Calculated properties

| Formula | Space group | Case | experiment | Theory | Remark | Result |
|---|---|---|---|---|---|---|
| Hf8Tl3Pb3B4Bi2 | P-6m2 | - | - | r2SCAN+rVV10 | - | weighted surface energy of the Wulff shape 0.67 J/m²; area fraction of the dominant facet family in the Wulff shape 71 %; degree of flatness of the equilibrium particle shape 4.53; elongation of the Wulff shape 1; sphericity of the equilibrium crystal shape 0.63; E_f of a 5 nm nanoparticle -0.288 eV per atom |
| K2CuZnAlTe4 | I222 | - | - | r2SCAN+rVV10 | - | weighted surface energy of the Wulff shape 0.36 J/m²; area fraction of the dominant facet family in the Wulff shape 39 %; degree of flatness of the equilibrium particle shape 1.12; elongation of the Wulff shape 1.35; sphericity of the equilibrium crystal shape 0.92; E_f of a 5 nm nanoparticle -0.666 eV per atom |
| Ac2PoO2 | I4/mmm | - | - | r2SCAN | - | weighted surface energy of the Wulff shape 0.67 J/m²; degree of flatness of the equilibrium particle shape 1.37; elongation of the Wulff shape 1; sphericity of the equilibrium crystal shape 0.90; E_f of a 5 nm nanoparticle -3.044 eV per atom |
| Nb2TaCeC4 | R-3m | - | - | r2SCAN | - | weighted surface energy of the Wulff shape 1.42 J/m²; degree of flatness of the equilibrium particle shape 1; elongation of the Wulff shape 1.05; sphericity of the equilibrium crystal shape 0.82; E_f of a 5 nm nanoparticle -0.415 eV per atom |
| BaCa5YBi2AlO6 | Cmcm | - | - | r2SCAN | - | weighted surface energy of the Wulff shape 0.60 J/m²; area fraction of the dominant facet family in the Wulff shape 52 %; degree of flatness of the equilibrium particle shape 2.74; elongation of the Wulff shape 1.07; sphericity of the equilibrium crystal shape 0.78; E_f of a 5 nm nanoparticle -2.545 eV per atom |
| Pt2Zr2Sc | I4/mmm | - | - | PBEsol | - | weighted surface energy of the Wulff shape 1.60 J/m²; degree of flatness of the equilibrium particle shape 1.08; elongation of the Wulff shape 1; sphericity of the equilibrium crystal shape 0.93; E_f of a 5 nm nanoparticle -0.681 eV per atom |
| Bi7Te5 | P-3m1 | - | - | r2SCAN+D4 | - | weighted surface energy of the Wulff shape 0.29 J/m²; area fraction of the dominant facet family in the Wulff shape 46 %; degree of flatness of the equilibrium particle shape 1.94; elongation of the Wulff shape 1; sphericity of the equilibrium crystal shape 0.84; E_f of a 5 nm nanoparticle -0.073 eV per atom |
| Rb2Ti6O13 | C2/m | - | - | r2SCAN | - | weighted surface energy of the Wulff shape 0.75 J/m²; area fraction of the dominant facet family in the Wulff shape 28 %; degree of flatness of the equilibrium particle shape 1.18; elongation of the Wulff shape 1.26; sphericity of the equilibrium crystal shape 0.89; E_f of a 5 nm nanoparticle -3.102 eV per atom |
| Mg2VRh4Al | Fd-3m | - | - | r2SCAN | - | weighted surface energy of the Wulff shape 2.01 J/m²; degree of flatness of the equilibrium particle shape 1; elongation of the Wulff shape 1; sphericity of the equilibrium crystal shape 0.94; E_f of a 5 nm nanoparticle -0.473 eV per atom |
| NaBa2Y2Os6Si6 | I4/mmm | - | - | r2SCAN | - | weighted surface energy of the Wulff shape 0.57 J/m²; area fraction of the dominant facet family in the Wulff shape 76 %; degree of flatness of the equilibrium particle shape 6.35; elongation of the Wulff shape 1; sphericity of the equilibrium crystal shape 0.56; E_f of a 5 nm nanoparticle -0.466 eV per atom |
| AlPO4 | P-421c | - | - | r2SCAN | - | weighted surface energy of the Wulff shape 0.62 J/m²; area fraction of the dominant facet family in the Wulff shape 78 %; degree of flatness of the equilibrium particle shape 1.25; elongation of the Wulff shape 1; sphericity of the equilibrium crystal shape 0.90; E_f of a 5 nm nanoparticle -2.723 eV per atom |
| Ba4RbO4 | I4/m | - | - | r2SCAN | with most of the surface rearranged | weighted surface energy of the Wulff shape 0.27 J/m²; degree of flatness of the equilibrium particle shape 1; elongation of the Wulff shape 1.04; sphericity of the equilibrium crystal shape 0.87; E_f of a 5 nm nanoparticle -2.285 eV per atom |
| Ti8Rb3O8N4 | P-3m1 | - | - | r2SCAN | with most of the surface rearranged | weighted surface energy of the Wulff shape 0.41 J/m²; area fraction of the dominant facet family in the Wulff shape 65 %; degree of flatness of the equilibrium particle shape 4.07; elongation of the Wulff shape 1; E_f of a 5 nm nanoparticle -2.425 eV per atom |
| α-BaSnP2O8 | - | - | - | r2SCAN | - | weighted surface energy of the Wulff shape 0.79 J/m²; area fraction of the dominant facet family in the Wulff shape 51 %; degree of flatness of the equilibrium particle shape 1.3; elongation of the Wulff shape 1.13; sphericity of the equilibrium crystal shape 0.87; E_f of a 5 nm nanoparticle -2.496 eV per atom |
| CsNaC14Bi6 | P6 | - | - | r2SCAN+rVV10 | with most of the surface rearranged | weighted surface energy of the Wulff shape 0.38 J/m²; area fraction of the dominant facet family in the Wulff shape 78 %; degree of flatness of the equilibrium particle shape 8.51; elongation of the Wulff shape 1; sphericity of the equilibrium crystal shape 0.49 |
| ZrSiSe | P4/nmm | - | - | r2SCAN | - | weighted surface energy of the Wulff shape 0.38 J/m²; area fraction of the dominant facet family in the Wulff shape 81 %; degree of flatness of the equilibrium particle shape 8.76; elongation of the Wulff shape 1; sphericity of the equilibrium crystal shape 0.48 |
| Zr2KSe4 | Cmcm | - | - | r2SCAN+rVV10 | - | weighted surface energy of the Wulff shape 0.55 J/m²; area fraction of the dominant facet family in the Wulff shape 41 %; degree of flatness of the equilibrium particle shape 1.19; elongation of the Wulff shape 1.05; sphericity of the equilibrium crystal shape 0.90; E_f of a 5 nm nanoparticle -1.444 eV per atom |
| Ga6La4IF | R3m | - | - | r2SCAN+rVV10 | - | weighted surface energy of the Wulff shape 0.64 J/m²; area fraction of the dominant facet family in the Wulff shape 58 %; degree of flatness of the equilibrium particle shape 3.11; elongation of the Wulff shape 1; sphericity of the equilibrium crystal shape 0.75; E_f of a 5 nm nanoparticle -1.153 eV per atom |
| Hf4WC4N | I4/m | face: (0 0 1) | - | r2SCAN+rVV10 | - | weighted surface energy of the Wulff shape 1.93 J/m²; area fraction of the dominant facet family in the Wulff shape 66 %; degree of flatness of the equilibrium particle shape 1.04; elongation of the Wulff shape 1; sphericity of the equilibrium crystal shape 0.81; E_f of a 5 nm nanoparticle -0.800 eV per atom |
| Hf3Tl2C2 | P-3m1 | - | - | r2SCAN | - | weighted surface energy of the Wulff shape 1.15 J/m²; area fraction of the dominant facet family in the Wulff shape 44 %; degree of flatness of the equilibrium particle shape 2.02; elongation of the Wulff shape 1; sphericity of the equilibrium crystal shape 0.80; E_f of a 5 nm nanoparticle -0.492 eV per atom |
| RbSc21Se30 | C2/m | face: (1 5 4) | - | r2SCAN | - | weighted surface energy of the Wulff shape 0.19 J/m²; area fraction of the dominant facet family in the Wulff shape 75 %; degree of flatness of the equilibrium particle shape 6.11; elongation of the Wulff shape 1.07; sphericity of the equilibrium crystal shape 0.54; E_f of a 5 nm nanoparticle -1.870 eV per atom |
| Bi2NiO4 | P21/c | - | - | r2SCAN+rVV10 | - | weighted surface energy of the Wulff shape 0.70 J/m²; area fraction of the dominant facet family in the Wulff shape 57 %; degree of flatness of the equilibrium particle shape 1; elongation of the Wulff shape 1.32; sphericity of the equilibrium crystal shape 0.89; E_f of a 5 nm nanoparticle -1.181 eV per atom |
| Ti2SnO6 | P321 | - | - | r2SCAN | - | weighted surface energy of the Wulff shape 1.18 J/m²; area fraction of the dominant facet family in the Wulff shape 66 %; degree of flatness of the equilibrium particle shape 1.09; elongation of the Wulff shape 1; sphericity of the equilibrium crystal shape 0.94; E_f of a 5 nm nanoparticle -2.710 eV per atom |
| Ti6O11 | C2/m | face: (0 0 1) | - | r2SCAN | - | weighted surface energy of the Wulff shape 0.87 J/m²; area fraction of the dominant facet family in the Wulff shape 34 %; degree of flatness of the equilibrium particle shape 1.06; elongation of the Wulff shape 1.25; sphericity of the equilibrium crystal shape 0.88; E_f of a 5 nm nanoparticle -3.190 eV per atom |
| Zr2Sc3RbN6 | P-3m1 | face: (0 1 4) | - | r2SCAN | - | weighted surface energy of the Wulff shape 0.89 J/m²; area fraction of the dominant facet family in the Wulff shape 59 %; degree of flatness of the equilibrium particle shape 2.1; elongation of the Wulff shape 1; sphericity of the equilibrium crystal shape 0.77; E_f of a 5 nm nanoparticle -1.716 eV per atom |
| NaNiAsO4 | R-3 | - | - | r2SCAN+U | - | weighted surface energy of the Wulff shape 0.51 J/m²; area fraction of the dominant facet family in the Wulff shape 48 %; degree of flatness of the equilibrium particle shape 1.71; elongation of the Wulff shape 1; sphericity of the equilibrium crystal shape 0.83; E_f of a 5 nm nanoparticle -1.573 eV per atom |
| Zr6TaIn3C6Bi2 | P-3m1 | face: (0 1 8) | - | r2SCAN+rVV10 | - | weighted surface energy of the Wulff shape 0.55 J/m²; area fraction of the dominant facet family in the Wulff shape 70 %; degree of flatness of the equilibrium particle shape 5.38; elongation of the Wulff shape 1; sphericity of the equilibrium crystal shape 0.56; E_f of a 5 nm nanoparticle -0.599 eV per atom |
| tolovkite (IrSbS) | P2_13 | - | - | r2SCAN+rVV10 | - | weighted surface energy of the Wulff shape 1.65 J/m²; area fraction of the dominant facet family in the Wulff shape 49 %; degree of flatness of the equilibrium particle shape 1; elongation of the Wulff shape 1; E_f of a 5 nm nanoparticle -0.351 eV per atom |
| Ba4Ge3O10 | C2/c | face: (1 1 4) | - | r2SCAN | - | weighted surface energy of the Wulff shape 0.60 J/m²; area fraction of the dominant facet family in the Wulff shape 31 %; degree of flatness of the equilibrium particle shape 1.34; elongation of the Wulff shape 1.05; sphericity of the equilibrium crystal shape 0.88; E_f of a 5 nm nanoparticle -2.465 eV per atom |
| hollandite titanium dioxide | I4/m | - | TiO2 (rutile, P42/mnm): mean surface energy = 2.2 J/m² (surface enthalpy) | r2SCAN+U | - | weighted surface energy of the Wulff shape 0.58 J/m²; area fraction of the dominant facet family in the Wulff shape 69 %; degree of flatness of the equilibrium particle shape 1; elongation of the Wulff shape 1.94; sphericity of the equilibrium crystal shape 0.83; E_f of a 5 nm nanoparticle -3.169 eV per atom |
| tin arsenide | Pbam | - | - | r2SCAN+rVV10 | with most of the surface rearranged | weighted surface energy of the Wulff shape 0.56 J/m²; area fraction of the dominant facet family in the Wulff shape 33 %; degree of flatness of the equilibrium particle shape 1.64; elongation of the Wulff shape 1.15; sphericity of the equilibrium crystal shape 0.89; E_f of a 5 nm nanoparticle 0.094 eV per atom |
| Zr3Cd2B4 | P-3m1 | - | - | r2SCAN | - | weighted surface energy of the Wulff shape 1.54 J/m²; area fraction of the dominant facet family in the Wulff shape 44 %; degree of flatness of the equilibrium particle shape 2.02; elongation of the Wulff shape 1; sphericity of the equilibrium crystal shape 0.86; E_f of a 5 nm nanoparticle -0.545 eV per atom |